Computed values

Lu(SeO3)F (space group P2_1/m), fluorine-on-oxygen antisite, 2e site (0.08, 0.25, 0.47) by r2SCAN with HSE06 band edges → transition level above valence band (+1/0) 2.24 eV, transition level below conduction band (+1/0) 3.17 eV, transition level above valence band (0/-1) 3.26 eV, transition level below conduction band (0/-1) 2.15 eV
type-I clathrate silicon (space group Pm-3n), (1 1 0) slab, outermost layer half a layer of Si, subsurface Si and 2 Si, from the bulk band edges by r²SCAN → electron affinity 4.25 eV; vs measured: Si (Fd-3m): electron affinity 4.05 eV (bulk)
WC-type ZrSe (space group P-6m2), (0001) slab, outermost layer half a layer of Se, subsurface Zr by r²SCAN → tensile surface stress averaged over directions 2.1 N/m
barium thiosilicate (space group Pnma), (0 0 1) slab, outermost layer Ba, subsurface 2 S, BaS2, Si, Si and BaS by r2SCAN+rVV10 → tensile surface stress averaged over directions 0.3 N/m